Calculated properties

- Y2CuGa8 (P4/mmm, no. 123), under uniaxial strain of +1% in the [100] direction, other dimensions fixed: DFT (r2SCAN) electronic DOS in a window of about ±0.4 eV centered on the Fermi energy 0.352 states/eV per atom, strain energy 0.712 meV/atom, uniaxial tensile stress (negative in compression) 1.228 GPa
- Li4NbAg3O8 (C2/m, no. 12), lattice parameters set to Li4NbCu3O8 values: DFT (PBEsol) (remark: doubtful) electronic DOS in a window of about ±0.4 eV centered on the Fermi energy 0.366 states/eV per atom
- SmH3O3 (P63/m): DFT (PBE) (remark: doubtful) electronic DOS in a window of about ±0.4 eV centered on the Fermi energy 0.739 states/eV per atom, near-E_F spin polarization 99.99 %
- Si2CGe (Cm): DFT (PBEsol) electronic DOS in a window of about ±0.4 eV centered on the Fermi energy 0.162 states/eV per atom
- RuPtNi2Al8 (C2, no. 5): SCAN electronic DOS in a window of about ±0.4 eV centered on the Fermi energy 0.411 states/eV per atom
- Sn3Ge3P5N3 (P-6, no. 174): DFT (PBEsol) electronic DOS in a window of about ±0.4 eV centered on the Fermi energy 0.245 states/eV per atom
- Ti3MoS8 (P-6m2), +1.6% uniaxial strain along [11-20]: DFT (PBE) (remark: doubtful) electronic DOS in a window of about ±0.4 eV centered on the Fermi energy 0.269 states/eV per atom
- Ta2CS (Amm2): DFT (PBE) electronic DOS in a window of about ±0.4 eV centered on the Fermi energy 0.340 states/eV per atom
- Nb2TaGeO8 (Pmm2, no. 25), at 4 GPa: DFT (PBEsol) electronic DOS in a window of about ±0.4 eV centered on the Fermi energy 0.368 states/eV per atom
- Co2Ge (Pnma): DFT (PBE) electronic DOS in a window of about ±0.4 eV centered on the Fermi energy 1.018 states/eV per atom, near-E_F spin polarization -36.84 %
- ZrTi7N8 (C2/m, no. 12), (001) in-plane biaxial strain of +1%, no out-of-plane cell relaxation: vdW-DF-C09 electronic DOS in a window of about ±0.4 eV centered on the Fermi energy 0.403 states/eV per atom
- Mn2CoNi (Pmmm, no. 47), at 8 GPa: DFT (PBE) electronic DOS in a window of about ±0.4 eV centered on the Fermi energy 1.248 states/eV per atom, maximum atom-resolved spin moment 2.236 Bohr magnetons
- SnGeBi4Te8 (C2/m, no. 12), (001) in-plane biaxial strain of -2.25%, no out-of-plane cell relaxation: r2SCAN+rVV10 electronic DOS in a window of about ±0.4 eV centered on the Fermi energy 0.417 states/eV per atom
- AgCuAs2S2 (Pmn2_1, no. 31): DFT (PBEsol) electronic DOS in a window of about ±0.4 eV centered on the Fermi energy 0.099 states/eV per atom
- Mo3Ti4N7 (C2/m, no. 12): DFT (PBEsol) electronic DOS in a window of about ±0.4 eV centered on the Fermi energy 0.385 states/eV per atom
- TiMo3S4Se4 (Pmm2, no. 25), ε_biax = +2% in the (010) plane: rev-vdW-DF2 (remark: doubtful: the average over energy may be far from the value at the Fermi level itself, and can even change the other way) electronic DOS in a window of about ±0.4 eV centered on the Fermi energy 0.351 states/eV per atom